compound; space group; method; share of the lattice thermal conductivity that is tunnelling between modes at 300 K by the Boltzmann equation in r2SCAN [%]; ratio of the best direction's lattice thermal conductivity to the worst's at 300 K by the Boltzmann equation in r2SCAN; lattice thermal conductivity in its worst direction at 300 K by the Boltzmann equation in r2SCAN [W/(m K)]; mean width of the phonons, as a share of their frequency, at 300 K by the Boltzmann equation in r2SCAN [%]; mean lattice thermal conductivity at 300 K by the Boltzmann equation in r2SCAN [W/(m K)]
tetragonal ordered Mg0.5Hg0.25Cd0.25Se; I-42m, tetragonal; Boltzmann equation in r²SCAN+rVV10; 5.80; 1.72; 1.28; 2.54; 1.90